Computed values

r2SCAN-L predicts that SrPtAl6 (space group P4/mmm) has a calculated band gap of 0.00 eV.
WC gives CdZn2S2Te (11-20) (space group P3m1) (slab thickness = 10.2 Å) a calculated band gap of 1.51 eV.
DFT-HSE06 predicts that In2AlAs3 (10-10) (space group P-3m1) (slab thickness = 10.2 Å) has a calculated band gap of 0.00 eV.
HSE12 predicts that Sn2MnTe4 (1 0 0) (space group C2/m) (slab thickness = 20.3 Å) has a calculated band gap of 0.00 eV.
DFT-HSE06 predicts that CdHg3S3Se (space group Amm2) has a calculated band gap of 0.57 eV.
SCAN+rVV10 gives a (001) film of SrPd5Bi2 (thickness t ≈ 12 Å (ordered-cell indices), Sb substitution at the outermost Bi sites) a calculated band gap of 0.00 eV.
DFT-PBEsol predicts that the (110) surface of MnCo2Al3 (space group P4/mmm) (4.0 Å film) has a calculated band gap of 0.00 eV.
DFT-HSE06 gives La2YIn3Te6 (0 1 0) (space group C2/m) (slab thickness = 13.3 Å) a calculated band gap of 1.01 eV.